formula	symmetry	system	functional	remark	result	observed
HfSi4C3Ge2	I-4m2	-	PBE	-	density of states N(E) averaged over approximately E_F ± 0.2 eV 0.279 states/eV per atom	-
HfZrO4	Pmmn	-	HSE06@PBE	-	calculated E_g 6.23 eV	-
Ga₃AsSb₂	I4̄m2	-2.4% uniaxial strain parallel to [001]	PBEsol	-	unit cell dimension a 4.261 Å; unit-cell parameter c 17.41 Å; density 5.544 g/cm3; mean nearest-neighbor separation 2.560 Å; distance from gallium to the closest atom in its first coordination shell 2.504 Å; distance from gallium to the furthest atom in its first coordination sphere 2.617 Å	-
WCu	Pm3̄m	-	PBEsol	-	density of states N(E) averaged over approximately E_F ± 0.2 eV 1.073 states/eV per atom; average Fermi velocity 3.991 10⁵ m/s	-
Ba₃RuMn₂O₉	R3m	-	PBE	-	density of states N(E) averaged over approximately E_F ± 0.4 eV 0.288 states/eV per atom; spin polarization ratio near the Fermi energy -70.33 %; highest spin moment of any atom 2.506 μ_B	-
Ca2Ni6P5	I4/mmm	at 6 GPa	PBEsol	-	average volume per atom 12.8 Å³/atom	-
titanium disulfide (TiS₂)	-	two-dimensional structure	PW91+SOC	-	density of states N(E) averaged over approximately E_F ± 0.2 eV 0.111 states/eV per atom	-
TeSe	P1	P1-ordered, unlike-pair fraction 67%	PBE	doubtful: the gap is so narrow that the bands may be crossed or inverted	calculated E_g 0.12 eV	Se0.5Te0.5 (alloy, P3121): optical gap = 0.75 eV (approximate, nominal composition, optical absorption)